Simulation summary

- CuZn2Al in I4/mmm, #139: DFT-PBEsol electronic density of states near the Fermi level (within about 0.2 eV) 0.320 states/eV per atom, average Fermi velocity 11.11 10⁵ m/s, G_VRH 16.67 GPa, aggregate Young's modulus Y (VRH) 47.54 GPa, c11 148.5 GPa, c12 97.50 GPa
- HfTa3C2As2 in P3m1, #156: rev-vdW-DF2 electronic density of states near the Fermi level (within about 0.2 eV) 0.257 states/eV per atom
- Ni3Sn-type La3Al in P6_3/mmc, #194: r2SCAN+SOC electronic density of states near the Fermi level (within about 0.2 eV) 1.081 states/eV per atom
- LaRhSi2 in P21/m, (010) surface, 8.2 Å film: DFT-HSE06 electronic density of states near the Fermi level (within about 0.2 eV) 0.404 states/eV per atom
- YAl(001) surface in Cmcm, #63, 6.6 Å film: DFT-r2SCAN electronic density of states near the Fermi level (within about 0.2 eV) 0.614 states/eV per atom
- Mn2CoZn in F-43m, #216: OFR2 electronic density of states near the Fermi level (within about 0.2 eV) 0.605 states/eV per atom, average Fermi velocity 1.680 10⁵ m/s, near-EF spin polarization 45.40 %, highest spin magnetic moment among all atomic sites 3.254 Bohr magnetons
- yttrium disilicide (YSi2) in P6/mmm, #191: DFT-PBEsol electronic density of states near the Fermi level (within about 0.2 eV) 0.618 states/eV per atom, average Fermi velocity 6.535 10⁵ m/s
- Sc4Pd2Al(0001) surface in R-3m, #166, 14.7 Å film: DFT-PBEsol electronic density of states near the Fermi level (within about 0.2 eV) 0.692 states/eV per atom
- TiCo2Se3 in P21/m, sheet, 2 layers: r2SCAN+rVV10 electronic density of states near the Fermi level (within about 0.2 eV) 0.293 states/eV per atom, near-EF spin polarization -67.63 %, highest spin magnetic moment among all atomic sites 1.925 Bohr magnetons
- HfZrC(11-20) surface in P3m1, #156, 8.2 Å film: v2-sregTM electronic density of states near the Fermi level (within about 0.2 eV) 0.890 states/eV per atom
- Fe2Pt3Al(010) surface in Cmmm, #65, 5.8 Å film: rVV10+SOC electronic density of states near the Fermi level (within about 0.2 eV) 0.766 states/eV per atom, highest spin magnetic moment among all atomic sites 3.047 Bohr magnetons, maximum on-site orbital magnetic moment (absolute value) 0.076 Bohr magnetons
- Ti4C2GeSn(11-20) surface in P-6m2, #187, 7.8 Å film: r2SCAN+rVV10 electronic density of states near the Fermi level (within about 0.2 eV) 0.502 states/eV per atom
- U2TlSe6(100) surface in Immm, #71, 3.9 Å film: DFT-PBEsol electronic density of states near the Fermi level (within about 0.2 eV) 1.175 states/eV per atom, near-EF spin polarization 82.83 %, highest spin magnetic moment among all atomic sites 1.911 Bohr magnetons
- VW2Ge3Si3 in I4mm: DFT-r2SCAN electronic density of states near the Fermi level (within about 0.2 eV) 0.284 states/eV per atom
- Cu8Al, slab cut parallel to the (100) plane, about 8 Å thick ({110} on the underlying cubic axes): DFT (LDA) (remark: doubtful) electronic density of states near the Fermi level (within about 0.2 eV) 0.282 states/eV per atom
- MgNbCo2, slab cut parallel to the (110) plane, about 9 Å thick: DFT-r2SCAN electronic density of states near the Fermi level (within about 0.2 eV) 0.723 states/eV per atom, near-EF spin polarization -12.00 %, highest spin magnetic moment among all atomic sites 1.127 Bohr magnetons
- Hf5In2, slab cut parallel to the (100) plane, about 13 Å thick ({211} on the underlying cubic axes): DFT-PBEsol electronic density of states near the Fermi level (within about 0.2 eV) 1.137 states/eV per atom
- TiTaB3 in Cmcm, (001) surface, 10.7 Å film: optB88-vdW electronic density of states near the Fermi level (within about 0.2 eV) 0.304 states/eV per atom
- WFe2Ni in I-4m2, (100) surface, 3.6 Å film: r2SCAN+rVV10 electronic density of states near the Fermi level (within about 0.2 eV) 0.789 states/eV per atom, near-EF spin polarization -37.30 %, highest spin magnetic moment among all atomic sites 3.109 Bohr magnetons
- Zr2NbTe6 in C2/m, #12, nanosheet, 1 layer: DFT-r2SCAN electronic density of states near the Fermi level (within about 0.2 eV) 0.483 states/eV per atom
- HfRhAs(10-10) surface in P-62m, #189, 11.4 Å film: DFT-HSE06 electronic density of states near the Fermi level (within about 0.2 eV) 0.424 states/eV per atom
- Ti3Ru2Au in P4/mmm, (101) surface, 11.6 Å film: DFT-PBEsol electronic density of states near the Fermi level (within about 0.2 eV) 0.851 states/eV per atom
- Ag4Al3, (100) film, about 11 Å thick ({211} on the underlying cubic axes), with Cu for the outermost Ag: N12 electronic density of states near the Fermi level (within about 0.2 eV) 0.350 states/eV per atom
- Y4RuIr2 in R-3m, #166: DFT-r2SCAN electronic density of states near the Fermi level (within about 0.2 eV) 0.470 states/eV per atom